[DFT (r2SCAN)] Br6Li3Lu (C2), neutral lithium-site vacancy (site 3 of 3), 30-atom supercell: average outward breathing displacement of the defect's nearest neighbours = 0.073 angstrom, maximum atomic displacement in the host lattice = 0.112 angstrom
[DFT (r2SCAN)] Ga4PtY (P2_1/m), neutral gallium-site vacancy (6-fold site), 24-atom supercell: average outward breathing displacement of the defect's nearest neighbours = -0.213 angstrom, maximum atomic displacement in the host lattice = 0.332 angstrom
[DFT (PBEsol)] CoH3Sc (Cmcm), neutral scandium-site vacancy, 40-atom supercell: average outward breathing displacement of the defect's nearest neighbours = -0.106 angstrom, maximum atomic displacement in the host lattice = 0.192 angstrom
[DFT (r2SCAN)] AlBa3O9Sn2 (P-3m1), neutral oxygen-site vacancy (next to 2 Sn), 30-atom supercell: average outward breathing displacement of the defect's nearest neighbours = 0.234 angstrom, maximum atomic displacement in the host lattice = 0.234 angstrom